Simulation summary

Calculations on a C atom (in C7H20HfN3; bonded to 3 H and N; one of 3 alike) of the adsorbed product of the step O-Hf(NEtMe)3* + MeNH2 → O-Hf(NHMe)(NEtMe)2* + HNEtMe (earlier: Hf(NEtMe)4 binds at O-H and loses NEtMe as HNEtMe) on (101) face of alpha-cristobalite SiO<sub>2</sub> carrying 4.9 hydroxyls per square nanometre as single silanols (at a coverage of 0.61/nm²) with r2SCAN ΔSCF on r2SCAN+rVV10 geometries (remark: not checked against measurements; the product may have lower forms) yield a core-level C 1s binding-energy shift (relative to C bonded to 3 H and N in gaseous MeNH2) of -0.77 eV, an initial-state part of the C 1s shift (relative to C bonded to 3 H and N in gaseous MeNH2) of 0.49 eV and a final-state (screening) part of the C 1s shift (relative to C bonded to 3 H and N in gaseous MeNH2) of -1.26 eV.